Simulation summary

With r²SCAN+rVV10, we obtain for InSn3Bi (space group P2_1/m) a volume of 29 Å3/atom.
Calculations on AuBi2 (space group C2/c) with r2SCAN yield a volume of 31 Å3/atom.
Calculations on the (001) surface of HfTa4Mo5 (space group P4/mmm) with RPBE yield an E_ads(O) from RPBE of -2.504 eV.
Calculations on SrAuCd (space group Pnma) with r2SCAN yield a calculated E_gap of 0.0 eV.